{"formula": "isolated GeO2(110) slab of 4 cation planes built from the α-PbO2-like Pbcn phase", "case": "indexing cell 4.3 Å × 5.3 Å × 4.8 Å, H2O uptake of 3 per 33 Å² per side", "xc": "r2SCAN+rVV10", "remark": "not checked against measurements; some molecules are loosely bound and turn easily; sensitive to the arrangement of H; the k-mesh can miss a band edge", "electron affinity measured from the bulk EC to the mean of the two surface vacuum levels [eV]": 5.09}
{"formula": "AsGa", "case": "complex formed by a Cu-for-Ga substitution and a Si-for-Ga substitution (Cu_Ga–Si_Ga), energetically preferred configuration in each charge state", "xc": "DD-r2SCAN", "relaxation volume in charge state -1 with the Fermi level at the valence band maximum [Å³]": -8.3, "defect relaxation volume in charge state -1 at EF = E_CBM [Å³]": -26.6, "lower bound over defect orientations of the formation energy change per unit tensile biaxial strain in the (001) plane, charge -1, Fermi level at VBM [meV/%]": 41, "biaxial strain coefficient of the defect formation energy ((001) plane, tensile positive), highest value over all orientations, charge state -1, Fermi energy at the valence-band edge [meV/%]": 46, "strain derivative of the defect formation energy for uniaxial stress along [110] (tensile strain positive), charge state -1, EF at the VBM, minimum over defect orientations [meV/%]": 20, "max. dE_f/dε over orientations (uniaxial stress ∥ [110], tensile ε > 0, q = -1, EF = E_VBM) [meV/%]": 23}
{"formula": "interstitial O at the Σ5 (310)[001] symmetric tilt grain boundary in θ-CuAl2", "case": "1.1 solute atoms per nm²", "xc": "r²SCAN", "remark": "may include another fault beside the boundary", "d_min(O-Al) [Å]": 1.91, "solute-induced expansion normal to the boundary (relative to the clean boundary) [Å]": 0.05}
{"formula": "diamond cubic Si", "sg": "Fd-3m", "case": "Bi on Si's site next to interstitial N, charge +1, spin 1/2, about Cs symmetry, nucleus: Si with 1 N at 1.73 Å and 3 Si at 2.30 to 2.56 Å, with the most spin", "xc": "PBEsol on HSE06 geometries", "remark": "sensitive to the k-mesh", "N↑ − N↓ in the atom's Voronoi cell [electrons]": 0.198}
{"formula": "SnO2 in the amorphous state", "case": "reaction Sn-O + H2O → Sn-OH + H-O of one molecule with one Sn-O bond, at a typical 2.05 Å bond making Sn–O–Sn angles of 102° and 130°, target Sn bonded to 6 O, leaving O to 3 Sn", "xc": "transition-state theory on r2SCAN+rVV10", "remark": "not checked against measurements; a learned potential made the glass; other bonds change too; may be several orders of magnitude too high; the search is unsure in glasses with a metal; the attacked bond doesn't fully break; includes a lasting rearrangement of the glass; no tunnelling or back reaction", "log₁₀ of the pseudo-first-order rate constant per bond in s⁻¹, in equilibrium with gas at 1 bar and 25 °C": -19.9}
{"formula": "subsurface interstitial N under the Si-terminated NiSi2(111) surface", "case": "the most weakly bound atom of an adsorbed layer of 5.9 N atoms/nm² (3 per cell), with the others left on the surface, most stable site up to 2.58 Å deep", "xc": "BEEF-vdW on rescaled rev-vdW-DF2 geometries", "remark": "the same calculation in rev-vdW-DF2 missed its lab check on pure metals; the layer reconstructs the surface, and other reconstructions may be lower", "energy relative to the N adatom [eV]": 0.14}
{"formula": "the reaction Ru(CH2CHCH2)2(cod)* → Ru(cyclo[CCH2CH2CHCHCH2CH2CH])(CH2CHCH2)2* + H* on Ru(0001) precovered with 10.1 H per nm²", "case": "1.59 nm² cell, cod: 1,5-cyclooctadiene", "xc": "harmonic transition-state theory on r2SCAN+rVV10//rev-vdW-DF2", "remark": "the same calculation in rev-vdW-DF2 missed its lab check on clean surfaces' barriers; the search may have missed a lower arrangement of the layer; may be too fast, as any rise to the separated fragments isn't counted", "lg(k_fwd/s⁻¹) at 200 °C": 2.3, "lg(k_fwd/s⁻¹) at 300 °C": 4.1, "lg(k_fwd/s⁻¹) at 400 °C": 5.4}
{"formula": "bare AlN(10-10)", "case": "I atom (bonded to Si) of intact adsorbed SiH2I2, coverage 1.08 per nm²", "xc": "r2SCAN+rVV10", "remark": "at best metastable, as a reacted form is lower", "iodine–silicon bond length [Å]": 2.49, "height above the topmost non-hydrogen atom of the adsorbate-free surface [Å]": 3.1}